Computed values

Sr₃ZnTiN₄ [P4/nmm] was studied in DFT (r2SCAN), where its formation energy equals -1.12 eV per atom. TmTaIr₆ [P4/mmm] was studied in DFT (r2SCAN), where its formation energy equals -0.68 eV per atom. Within DFT (r2SCAN), CaMgC [P4/nmm] is found to have a formation energy of 0.19 eV per atom. TaS [R-3m] was studied in DFT-PBE, where its formation energy equals -0.82 eV per atom. CsBaF₃ [P6₃/mmc] was studied in DFT (r2SCAN), where its formation energy equals -3.47 eV per atom. Within r²SCAN+U, CsBi₂Fe₂O₇ [P312] is found to have a formation energy of -1.44 eV per atom. SrSc2ThO6 [P4/nbm] was studied in DFT (r2SCAN), where its formation energy equals -3.73 eV per atom. Tl₃Sb₂O₄F [Cm] was studied in vdW-DF-cx, where its formation energy equals -1.20 eV per atom. Within r²SCAN+rVV10, CuHgO₂ [P2₁/c] is found to have a formation energy of -0.59 eV per atom. Eu₂CoO₄ [I4/mmm] was studied in r²SCAN+rVV10, where its formation energy equals -2.68 eV per atom. LiGaF4 [P3] was studied in DFT (r2SCAN), where its formation energy equals -2.97 eV per atom. Cs₇Fe₂F₁₁ [Cmmm] was studied in r²SCAN+U, where its formation energy equals -2.78 eV per atom. Within DFT (r2SCAN), VCoAs₂ [P-3m1] is found to have a formation energy of -0.43 eV per atom. Within r²SCAN+U, Ca₂FeO₄ [P2₁/c] is found to have a formation energy of -2.52 eV per atom. Within DFT (r2SCAN), TiAuIn [P6₃/mmc] (without spin polarization) is found to have a formation energy of -0.31 eV per atom. Within DFT (r2SCAN), Sr₂Ir₃Pt₃B₄ [P6/mmm] is found to have a formation energy of -0.54 eV per atom.